r²SCAN gives SiB4O8 (space group Pba2) a theoretical band gap of 8.2 eV.